compound & symmetry & method & result \\
\hline
As$_4$Ba$_3$Ga$_2$ & C2/c & r²SCAN+rVV10 & band centre from the valence band top (filled shells, As 4s) -9.99 eV; electrons per atom (filled shells, As 4p) 4.3; band centre from the valence band top (filled shells, As 4p) -1.86 eV \\
BaCsPS$_4$ & Pnma & r²SCAN+rVV10 & band centre from the valence band top (filled shells, S 3p) -2.01 eV \\
Ba2LaGaTe5 & P-1 & r²SCAN+rVV10 & band centre from the valence band top (filled shells, Ga 4s) -6.96 eV; electrons per atom (filled shells, Ga 4p) 2.0; electrons per atom (filled shells, Te 5s) 1.8; band centre from the valence band top (filled shells, Te 5s) -10.23 eV; electrons per atom (filled shells, Te 5p) 4.8; band centre from the valence band top (filled shells, Te 5p) -1.70 eV \\
Br$_6$RbSb & C2/c & r²SCAN+rVV10 & band centre from the valence band top (filled shells, Br 4p) -1.42 eV \\